DFT results

HISS run on Sr₂Rh₄CuSb₃ (space group C222), platinum-on-rhodium substitution (site 1 of 3), on 1 of 12 sublattice sites finished: density of states within about 0.4 eV of the Fermi level = 0.427 states/eV per atom
hybrid DFT (HSE06) run on Mo₂Cr₃C₂ (space group C2/m) finished: density of states within about 0.4 eV of the Fermi level = 0.467 states/eV per atom
r2SCAN+SOC run on BaSrGa₂Al₂ (space group P4mm), neutral gallium monovacancy (site 1 of 2), 24 atoms per supercell finished: density of states within about 0.4 eV of the Fermi level = 0.412 states/eV per atom
AM05 run on B₃N₂As (space group P3m1), neutral boron-on-arsenic antisite defect (site 2 of 2), 48 atoms per supercell finished: density of states within about 0.4 eV of the Fermi level = 0.059 states/eV per atom